First-principles data

With PBEsol, we obtain for GaSb under −1.2% strain an energy above the binaries of 0.0 meV per atom.
Calculations on a 2H-BN drift region with a thickness of 10 µm and a doping level of 2 × 10¹⁵ cm⁻³ with PBEsol yield an energy above the binaries of 16.4 meV per atom.
Calculations on 20 µm of 2H-SiC, doped to 2e15 cm⁻³ with PBEsol yield an energy above the binaries of 0.6 meV per atom.
With PBEsol, we obtain for 10 um of 2H-AlGaN2 at a doping level of 2.9E16/cm3 an energy above the binaries of 7.9 meV per atom.